When BTeF in R3m is calculated with mTASK (remark: doubtful), the direction-averaged hole mass m_h (harmonic mean) is 0.235 m_0.

We ran PBEsol on Al2PSbO8 in Cmmm, No. 65 and found that its direction-averaged hole mass m_h (harmonic mean) is 1.405 m_0, its modulus of rigidity (Hill average) is 148.6 GPa, its E_Hill is 367.3 GPa, its Poisson's ratio from the Hill-averaged bulk and shear moduli is 0.236 and its speed of sound (longitudinal, polycrystalline) is 9.211 km s⁻¹.